Simulation summary

HfWSiPd (Pmmm, orthorhombic) / PBE / wavenumber of the lowest-lying optical phonon at the Brillouin zone centre (negative if imaginary): 88.80 cm-1
VFePt3Ni3 (P-4m2, tetragonal) / PET-OMat-S (machine-learned potential) / wavenumber of the lowest-lying optical phonon at the Brillouin zone centre (negative if imaginary): 84.36 cm-1
CsCl-type RuSi, (110) in-plane biaxial strain of +1.5% / PET-MAD-S 1.6 (machine-learned potential) / wavenumber of the lowest-lying optical phonon at the Brillouin zone centre (negative if imaginary): 199.1 cm-1
GaS (P-6m2, hexagonal), (0001) in-plane biaxial strain of +1.5% / PBE+D3(BJ) / wavenumber of the lowest-lying optical phonon at the Brillouin zone centre (negative if imaginary): 25.86 cm-1
TaNbV2O10 (P4) / PET-OMAD-S (machine-learned potential) / wavenumber of the lowest-lying optical phonon at the Brillouin zone centre (negative if imaginary): 29.30 cm-1
rock-salt HfC, (001) in-plane biaxial strain of +0.5% / PBEsol / wavenumber of the lowest-lying optical phonon at the Brillouin zone centre (negative if imaginary): 435.7 cm-1
ZrN (P6_3/mmc, hexagonal), +1% strain along the [0001] axis, no transverse cell relaxation / PBEsol / wavenumber of the lowest-lying optical phonon at the Brillouin zone centre (negative if imaginary): 120.8 cm-1
Pb3Zr2O7 (I4/mmm, tetragonal) / MACE-MPA-0 (machine-learned potential) / wavenumber of the lowest-lying optical phonon at the Brillouin zone centre (negative if imaginary): -107.0 cm-1
ordered Ga0.5Al0.5P0.75As0.25 (Amm2, orthorhombic) / PBE / wavenumber of the lowest-lying optical phonon at the Brillouin zone centre (negative if imaginary): 78.54 cm-1 / orientationally averaged electronic relative permittivity ε_r,∞: 9.870 / directionally averaged long-wavelength refractive index: 3.142
LiGa (Fd-3m, cubic), with the lattice vectors of LiAl / MACE-MPA-0 (machine-learned potential) / wavenumber of the lowest-lying optical phonon at the Brillouin zone centre (negative if imaginary): 142.0 cm-1
TaRe (Cmmm), +1% uniaxial strain along [010] / LDA / wavenumber of the lowest-lying optical phonon at the Brillouin zone centre (negative if imaginary): 143.3 cm-1
LaY (P-6m2, hexagonal), at a pressure of 8 GPa / PBE / wavenumber of the lowest-lying optical phonon at the Brillouin zone centre (negative if imaginary): 49.00 cm-1
SnCdS2 (P4/mmm, tetragonal) / r2SCAN / wavenumber of the lowest-lying optical phonon at the Brillouin zone centre (negative if imaginary): 40.74 cm-1
SiGe (P21/m), +1% biaxial strain in the (001) plane / r2SCAN / wavenumber of the lowest-lying optical phonon at the Brillouin zone centre (negative if imaginary): 90.38 cm-1
ordered In0.25Ga0.75Te0.25Se0.75 (P3m1, trigonal), +3.6% [1-100]/[11-20] shear strain / MACE-MPA-0+D3(BJ) (machine-learned potential) / wavenumber of the lowest-lying optical phonon at the Brillouin zone centre (negative if imaginary): 20.12 cm-1
CaMgGe (F-43m, cubic), (111) in-plane biaxial strain of -2% / PBEsol / wavenumber of the lowest-lying optical phonon at the Brillouin zone centre (negative if imaginary): 203.6 cm-1
wurtzite InAs (P63mc), +2% biaxial strain in the (0001) plane, other dimensions held / SevenNet-0 (machine-learned potential) / wavenumber of the lowest-lying optical phonon at the Brillouin zone centre (negative if imaginary): 44.84 cm-1
ordered Hf0.5Ti0.5O2 (P-4m2, tetragonal), with the lattice vectors of HfZrO4 / PBE / wavenumber of the lowest-lying optical phonon at the Brillouin zone centre (negative if imaginary): -163.5 cm-1 / orientationally averaged electronic relative permittivity ε_r,∞: 6.798 / directionally averaged long-wavelength refractive index: 2.607 / refractive index difference n_e − n_o: -0.399; vs measured: Hf0.5Ti0.5O2 (orthorhombic, Pbcn): refractive index 2.2 (film, at 550 nm, annealed, XPS Hf:Ti 0.38:0.62)
V2PdNiSi2 (R3m, rhombohedral) / PET-OMat-S (machine-learned potential) / wavenumber of the lowest-lying optical phonon at the Brillouin zone centre (negative if imaginary): 53.31 cm-1
Ir2Pd (I4/mmm, tetragonal), biaxially strained by +1.6% in the (001) plane, cell otherwise fixed / PET-OMat-S (machine-learned potential) / wavenumber of the lowest-lying optical phonon at the Brillouin zone centre (negative if imaginary): 109.5 cm-1
CuPt-ordered InP0.5As0.5, +1% axial strain in the [0001] direction / r2SCAN / wavenumber of the lowest-lying optical phonon at the Brillouin zone centre (negative if imaginary): 50.23 cm-1
ordered InSe0.5S0.5, atomically thin sheet / PBE / wavenumber of the lowest-lying optical phonon at the Brillouin zone centre (negative if imaginary): 36.89 cm-1
SnO2 (P4_2/nmc, tetragonal) / r²SCAN+SOC / wavenumber of the lowest-lying optical phonon at the Brillouin zone centre (negative if imaginary): -51.35 cm-1
SrBiSbO6 (P312, trigonal), at a pressure of 20 GPa / PBE / wavenumber of the lowest-lying optical phonon at the Brillouin zone centre (negative if imaginary): 31.58 cm-1 / orientationally averaged electronic relative permittivity ε_r,∞: 4.151 / directionally averaged long-wavelength refractive index: 2.038 / refractive index difference n_e − n_o: -0.231